{"compound": "monoclinic iridium", "space_group": "C2/m", "method": "r2SCAN", "bulk modulus [GPa]": 278, "observed": "Ir (Fm-3m): bulk modulus = 358 GPa (298 K)"}
{"compound": "orthorhombic KNiIn4", "space_group": "Cmcm", "method": "r2SCAN", "bulk modulus [GPa]": 41}
{"compound": "monoclinic In3SbSe6", "space_group": "C2/m", "method": "r²SCAN+rVV10", "bulk modulus [GPa]": 42}
{"compound": "Gd15CuSi8O40", "space_group": "P1", "method": "r2SCAN", "bulk modulus [GPa]": 134}
{"compound": "tetragonal Hf3Au4Sn4", "space_group": "I-42m", "method": "r2SCAN", "bulk modulus [GPa]": 107}
{"compound": "tetragonal Hf2HSe", "space_group": "P4/nmm", "method": "r²SCAN+rVV10", "bulk modulus [GPa]": 80}
{"compound": "LaPd6Sn", "space_group": "Fm-3m", "method": "LDA", "bulk modulus [GPa]": 170}
{"compound": "orthorhombic RbCu(OH)4", "space_group": "Amm2", "method": "r²SCAN+rVV10", "bulk modulus [GPa]": 34}
{"compound": "cubic LiTiIrSn", "space_group": "F-43m", "method": "r²SCAN+rVV10", "bulk modulus [GPa]": 160}
{"compound": "BiNi5S4", "space_group": "P4/mmm", "method": "r²SCAN+rVV10", "bulk modulus [GPa]": 125}
{"compound": "Zr15WO9N16", "space_group": "R3", "method": "r2SCAN", "bulk modulus [GPa]": 180}
{"compound": "trigonal Na4Sn3GeP4", "space_group": "P3m1", "method": "r²SCAN+rVV10", "bulk modulus [GPa]": 38}
{"compound": "trigonal MgHfAs2", "space_group": "P3m1", "method": "r2SCAN", "bulk modulus [GPa]": 75}
{"compound": "trigonal LaThNiCuSi2", "space_group": "P3m1", "method": "r2SCAN", "bulk modulus [GPa]": 103}
{"compound": "ScHf6N9", "space_group": "C2/m", "method": "r2SCAN", "bulk modulus [GPa]": 242}
{"compound": "rhombohedral RbZr4N5", "space_group": "R-3m", "method": "r²SCAN+rVV10", "bulk modulus [GPa]": 174}